Computed values

compound; system; functional; remark; result
amorphous In-Ga oxide (In:Ga = 1:2); "O atom (bonded to 1 In and 2 Ga; 2.45 Å from the defect) at interstitial H (charge -1; as H on metal; nearest metals Ga at 1.6 Å, Ga at 2.0 Å, Ga at 2.9 Å, Ga at 3.0 Å and In at 3.1 Å)"; HSE06 on r²SCAN geometries; "such values missed their lab check; a learned potential made the glass; usually not the lowest form at this charge"; nuclear quadrupole coupling constant C_Q of ¹⁷O 5.22 MHz
amorphous In-Zn oxide (In:Zn = 2:1); "O atom (bonded to 3 In and 1 Zn; 2.22 Å from the defect) at interstitial H (charge -1; as a hydroxyl; nearest metals Zn at 2.2 Å, In at 2.3 Å, In at 2.4 Å, In at 2.6 Å and Zn at 2.7 Å)"; LAK on r²SCAN geometries; "such values missed their lab check; a learned potential made the glass; it may ionize in a larger cell; metals trap two of the electrons, and in HSE06 such forms are almost never as stable as charge +1; includes a lasting rearrangement of the glass"; nuclear quadrupole coupling constant C_Q of ¹⁷O 3.87 MHz
amorphous Ga2O3; O atom (bonded to 3 Ga at 1.86 to 1.95 Å), defect-free, quenched sample 7; HSE06 on r²SCAN geometries; "such values missed their lab check; a learned potential made the glass"; nuclear quadrupole coupling constant C_Q of ¹⁷O 5.22 MHz
amorphous In-Ga-Zn oxide (In:Ga:Zn = 3:2:1); "O atom (bonded to 1 In, 1 Ga and 1 Zn; 3.52 Å from the defect) at an O vacancy holding one H (charge +1; as H on metal; the missing O was bonded to 3 In; nearest metals In at 2.0 Å, In at 2.5 Å, In at 3.2 Å, In at 3.3 Å and Ga at 3.5 Å)"; HSE06 on r²SCAN geometries; "such values missed their lab check; a learned potential made the glass"; nuclear quadrupole coupling constant C_Q of ¹⁷O 5.09 MHz
amorphous In-Ga oxide (In:Ga = 1:1); "O atom (bonded to 4 In; 2.47 Å from the defect) at an O vacancy (charge +2; the missing O was bonded to 3 In and 1 Ga; nearest metals In at 2.1 Å, Ga at 2.2 Å, In at 2.3 Å, In at 2.6 Å and Ga at 3.4 Å)"; HSE06 on r²SCAN geometries; "such values missed their lab check; a learned potential made the glass"; nuclear quadrupole coupling constant C_Q of ¹⁷O 3.43 MHz
amorphous In-Ga-Zn oxide (In:Ga:Zn = 5:1:3); "O atom (bonded to 3 In and 1 Zn; to 2 In and 1 Zn without the defect; 2.77 Å from the defect) at an O vacancy holding one H (charge +1; as H on metal; the missing O was bonded to 2 In and 2 Zn; nearest metals In at 1.9 Å, Zn at 2.0 Å, Zn at 2.4 Å, In at 2.6 Å and Ga at 3.5 Å)"; DFT (r2SCAN); "such values missed their lab check; a learned potential made the glass"; "nuclear quadrupole coupling constant C_Q of ¹⁷O 1.96 MHz; ηQ 0.10"
amorphous InGaZnO_x (In/Ga/Zn molar ratio 2/3/1); "O atom (bonded to 3 Ga; 3.93 Å from the defect) at interstitial H (charge -1; as a hydroxyl; nearest metals Ga at 2.1 Å, Ga at 2.3 Å, In at 2.4 Å, Zn at 2.7 Å and Zn at 3.2 Å)"; HSE06 on r²SCAN geometries; "such values missed their lab check; a learned potential made the glass; the structure isn't a minimum in HSE06; metals trap two of the electrons, and in HSE06 such forms are almost never as stable as charge +1"; nuclear quadrupole coupling constant C_Q of ¹⁷O 5.28 MHz
amorphous gallium zinc oxide with an atomic Ga:Zn ratio of 1:1; "O atom (neighbours Ga at 1.84 Å (which has 4 O), Zn at 1.92 Å (3 O), Zn at 1.93 Å (4 O); 2.82 Å from the defect) at an O vacancy holding one H (charge -1; as H on metal; the missing O was bonded to 1 Ga and 3 Zn; nearest metals Zn at 1.7 Å, Zn at 1.9 Å, Ga at 2.2 Å, Zn at 2.6 Å and Ga at 3.2 Å)"; HSE06 on r²SCAN geometries; "such values missed their lab check; a learned potential made the glass; metals trap two of the electrons"; "nuclear quadrupole coupling constant C_Q of ¹⁷O 4.80 MHz; ηQ 0.50"